First-principles data

With r2SCAN+rVV10, we obtain for MoO2Cl2 adsorbed on a full inhibitor layer of acetylacetone (enol) (bound by Hacac → C5H7O2* + H*; 2.6 per nm²) on bare C54-TiSi2(001) (1.57 nm² cell) (remark: the adsorbed precursor is ionized, so this holds only at about one per cell; the slab has a lower form) a smallest separation between an Mo atom of the molecule and an H atom of an inhibitor of 2.82 angstrom, a height of the precursor's Mo relative to the undisturbed layer's topmost non-H atom of 0.8 angstrom and a q_Bader of the adsorbed molecule of -0.66 e. With rev-vdW-DF2 with HSE06 band edges, we obtain for a Br atom occupying an O lattice site (BrO) in SnZn2O4 [No. 91] (Wyckoff site 8d, coordinated by 3 Zn and 1 Sn at an average distance of 2.04 Å, chemical potentials fixed at their pure-element values) (remark: not converged with the cell's size; not checked against measurements) an E_form (EF at midgap) of 2.37 eV and an equilibrium charge state for a mid-gap Fermi level of 1 e. With r2SCAN+rVV10//rev-vdW-DF2, we obtain for the reaction CH2CH* + O* → C2H2* + OH* on W(110) (remark: not checked against measurements) a ΔE_rxn (species adsorbed separately) of -0.12 eV. Calculations on the process e⁻ + Ir(PF3)2 → Ir(PF3)⁻ + PF3 (DEA, gas phase) with r2SCAN-D4//ωB97X-D3(BJ) (remark: not checked against measurements; a ground state's spin is unsure) yield a thermochemical reaction threshold ΔE(0 K) of 0.54 eV. Calculations on the reaction C3H9OSi* + H* → C3H10OSi at a full inhibitor layer of methoxytrimethylsilane (bound by SiMe3(OMe) + H* → SiC3H9* + CH4O; 2.5 per nm²) on amorphous HfO2 with 6.7×10¹⁴ OH/cm² (1.19 nm² supercell) with transition-state theory on optB88-vdW//r2SCAN+rVV10 (remark: r2SCAN+rVV10 missed its lab check on layers' densities and losses; one patch of a glass that a learned potential made) yield a log10 of the net rate per site in s⁻¹ at 150 °C, ignoring competing reactions of -7.5, a log10 of the net rate per site in s⁻¹ at 250 °C, ignoring competing reactions of -2.6, a log10 of the net rate per site in s⁻¹ at 350 °C, ignoring competing reactions of 0.7 and a log10 of the net rate per site in s⁻¹ at 450 °C, ignoring competing reactions of 3.1. Calculations on a peroxide defect (q = +2) formed by hole self-trapping in amorphous Ga-Zn oxide with Ga:Zn = 5:1 (on atoms at most a few Å from an O site at the VB maximum, starting bond distances to Ga/Ga/Zn = 1.83/1.84/2.01 Å) with r²SCAN (remark: a learned potential made the glass; not checked against measurements, and a related check on crystals missed; a single hole may be bound too weakly; one site in one model; a lower form of another sort isn't counted) yield a transition level ε(2+/+) measured down from the CBM of 2.07 eV and a transition level ε(2+/+) measured from the VBM of 0.31 eV. Calculations on CrB-type AlHf with optB88-vdW//rev-vdW-DF2 (remark: not checked against measurements) yield a Gf at 200 °C (harmonic phonon calculation) of -0.377 eV/atom, a Gf at 300 °C (harmonic phonon calculation) of -0.373 eV/atom and a Gf at 400 °C (harmonic phonon calculation) of -0.369 eV/atom. With r2SCAN+rVV10, we obtain for a C atom (in CH3; bonded to 3 H, and to 3 Mo of the surface) of the adsorbed product of the step InMe3 → InMe2* + Me* on Mo(110) (clean surface) (adsorbed at an areal density of 0.89/nm²) (remark: the product may have lower forms) a min. C-H bond distance of 1.11 angstrom, a longest C–H bond of 1.13 angstrom, a length of the shortest bond from carbon to surface molybdenum of 2.28 angstrom, a longest adsorbate–surface C–Mo bond of 2.45 angstrom and a vertical distance above the highest heavy atom of the adsorbate-free surface of 1.7 angstrom. With r²SCAN, we obtain for an O atom (bonded to 1 In and 2 Ga; 3.48 Å from the defect) at interstitial H (charge -1; as a hydroxyl; nearest metals Zn at 2.4 Å, Ga at 2.4 Å, Ga at 2.5 Å, In at 2.7 Å and Zn at 2.7 Å) in InGaZnO4 quenched into the amorphous state at 270 K ps⁻¹ (remark: not checked against measurements; a learned potential made the glass; the structure isn't a minimum in HSE06; it may ionize in a larger cell; metals trap two of the electrons, and in HSE06 such forms are almost never as stable as charge +1; without the cell's charged background, about 0.2 eV higher per unit of positive charge; with the core hole its sign may differ) an initial-state ΔBE(O 1s) vs. the O mean in the defect-free film of 0.26 eV and a defect-induced initial-state shift in the O 1s binding energy of the same atom of -0.03 eV. With r2SCAN with HSE06 band edges, we obtain for a Li atom occupying a Ti lattice site (LiTi) in rutile (TiO2) (remark: the host's gap is unsure; the carriers probably lie mostly on the host's atoms) a transition level ε(+/0) measured from the VBM of 0.46 eV and a transition level ε(+/0) measured down from the CBM of 2.92 eV. With r²SCAN, we obtain for a hydroxyl's O at interstitial H (charge -1; with two electrons trapped on metals) in amorphous multicomponent oxide with In, Ga and Zn cations in a mole ratio of 3:2:1 (remark: such values missed their lab check; a learned potential made the glass; some sites may ionize in a larger cell; some sites include a lasting rearrangement of the glass; most sites are probably less stable than at charge +1) a mean abs(C_Q) of ¹⁷O over 8 sites of 5.56 MHz, a smallest absolute ¹⁷O NQCC (C_Q) of 8 oxygen sites of 4.27 MHz, a maximum magnitude of the ¹⁷O quadrupolar coupling constant C_Q over 8 sites of 6.38 MHz and a standard deviation (1σ) of the magnitude of the ¹⁷O quadrupolar coupling constant C_Q over 8 sites of 0.84 MHz. Calculations on a Zn atom (neighbours O at 1.85, 1.87 and 1.99 Å; nearest metal Zn at 3.08 Å; 4.14 Å from the defect) at an O vacancy (charge +1; the missing O was bonded to 4 Zn; nearest metals Zn at 1.8 Å, Zn at 2.2 Å, Zn at 2.2 Å, Zn at 2.5 Å and Zn at 3.3 Å) in amorphous gallium zinc oxide with an atomic Ga:Zn ratio of 1:2 with r²SCAN (remark: a learned potential made the glass; it may ionize in a larger cell; this form is never the stable one in HSE06) yield a Ns↑ − Ns↓ in the atom's PAW sphere of 0.005 electrons, a p-electron spin moment of the atom within its PAW sphere of 0.002 electrons and a d spin density integrated over the atom's PAW sphere of 0.001 electrons. With r²SCAN, we obtain for H trapped at a vacancy of Al in ScAl [Pm-3m] (H next to 1 Al and 4 Sc, including the vacancy's formation, H taken from H2 gas, removed Al referred to the pure element) (remark: not checked against measurements) a heat of solution without zero-point correction of 1.01 eV and a zero-point-corrected energy of solution ΔE_sol of 1.03 eV. With PBEsol on rescaled r2SCAN geometries, we obtain for a freestanding 1.42-nm-thick (111)-oriented thin film of Ag [No. 225] (6-atomic-layer-thick film) (remark: this method missed its lab check on elements' work functions) a Φ of 4.58 eV. Calculations on the etch step (*N)2(*NH)Si(NH2) + HF(g) → (*N)2(*NH)SiF + NH3(g) (HF replacing NH2, with a neighbouring group of the surface as the proton's relay) on β-Si3N4(0001) with 6.0 × 10^14 cm⁻² NH2 and 6.0 × 10^14 cm⁻² NH (1.50 nm² surface cell) with r2SCAN+rVV10 yield a d(Si–F) of the new bond in the product of 1.62 angstrom and a d(N–H) of the new bond in the product of 1.01 angstrom. With rev-vdW-DF2 on r2SCAN+rVV10 geometries, we obtain for Re adatom on free-standing graphene with a hexavacancy (one six-membered ring missing) whose 6 rim atoms are replaced by O (remark: the same calculation in r2SCAN+rVV10 missed its lab check; a second code binds it more weakly) a ΔETS for atom permeation, referenced to the gas-phase atom of 0.30 eV.